compound; symmetry; functional; remark; highest Γ-point phonon frequency [cm^-1]
NaNbO₂; P6₃/mmc; r2SCANh; without LO-TO splitting; 712
Ca₂Zr₇O₁₆; C2/m; r2SCAN meta-GGA; without LO-TO splitting; 782
tellurium disulfide (TeS₂); R3̄m; HSE06+D3; without LO-TO splitting; 313
B22P3S4; P-3m1; r2SCAN meta-GGA; without LO-TO splitting; 1082